{"formula": "Ti4RuPd", "sg": "P4/mmm", "case": "(101) surface, 11.7 Å film", "xc": "WC", "density of states N(E) averaged over approximately EF ± 0.2 eV [states/eV per atom]": 0.917}
{"formula": "tetragonal NiZnYGe2", "sg": "I-4m2, No. 119", "case": "(100) facet, 6.0-Å-thick slab", "xc": "HISS", "remark": "doubtful", "density of states N(E) averaged over approximately EF ± 0.2 eV [states/eV per atom]": 0.358}
{"formula": "Au2Zr", "case": "(110) film, ≈10 Å thick, Au → Cd substitution at the outermost Au sites", "xc": "PBEsol", "density of states N(E) averaged over approximately EF ± 0.2 eV [states/eV per atom]": 0.864}
{"formula": "tetragonal ZnNiTi4", "sg": "P4/mmm, No. 123", "xc": "r2SCAN+rVV10", "density of states N(E) averaged over approximately EF ± 0.2 eV [states/eV per atom]": 0.724}